First-principles data

formula; system; theory; remark; minimum Cl-Mo internuclear distance [Å]; QTAIM (Bader) atomic charge of the Cl solute [e]; GB expansion along the plane normal, referenced to the clean GB [Å]
Cl at the (114)[1-10] Σ9 STGB of bcc Mo; interstitial, 4.75 solute atoms per nm²; DFT (r2SCAN); the solute changed the boundary's structure; 2.32; -0.90; 0.63